{"compound": "a-Ta₂O₅ slab with 4.7 surface OH per nm²", "system": "3-hexyne adsorbed, in-plane cell area 1.27 nm²", "method": "r2SCAN+rVV10", "remark": "one patch of a glass that a learned potential made; the slab has a lower form", "d(C_ads–H_surf), shortest [Å]": 2.17, "net Bader charge on the adsorbed molecule [e]": 0.07}
{"compound": "amorphous Si3N4 with 4.3 NH2 and 4.3 NH per nm²", "system": "bis(2,4-dimethylpentadienyl)ruthenium adsorbed on a full inhibitor layer of acetylacetone (enol) (bound by Hacac + NH2* → C5H7O2* + NH3; 3.4 per nm²), less one molecule per cell,, 1.16 nm² cell", "method": "r2SCAN+rVV10", "remark": "one patch of a glass that a learned potential made; the slab has a lower form", "d(C_ads–H_surf), shortest [Å]": 2.37, "height of the precursor's Ru relative to the undisturbed layer's topmost non-H atom [Å]": 1.4, "net Bader charge on the adsorbed molecule [e]": 0.02}
{"compound": "AlN(0001), with NH2 on three in four of the top Al atoms and NH3 on the rest", "system": "Mo(C6H6)2 adsorbed, 1.00 nm² cell", "method": "r2SCAN+rVV10", "remark": "the polar slab has an unscreened field", "d(C_ads–H_surf), shortest [Å]": 2.63, "net Bader charge on the adsorbed molecule [e]": 0.02}
{"compound": "a-Al₂O₃ slab with 7.2 surface OH per nm²", "system": "dimethylbis(methylcyclopentadienyl)hafnium adsorbed, in-plane cell area 2.22 nm²", "method": "r2SCAN+rVV10", "remark": "includes a surface proton's move; one patch of a glass that a learned potential made; the slab has a lower form", "d(C_ads–H_surf), shortest [Å]": 2.23, "net Bader charge on the adsorbed molecule [e]": 0.01}
{"compound": "a-SiO₂ slab with 4.1 surface OH per nm²", "system": "(cyclopentadienyl)indium adsorbed, in-plane cell area 1.45 nm²", "method": "r2SCAN+rVV10", "remark": "one patch of a glass that a learned potential made; the reference surface relaxed to a lower form; the slab has a lower form", "d(C_ads–H_surf), shortest [Å]": 2.05, "net Bader charge on the adsorbed molecule [e]": 0.09}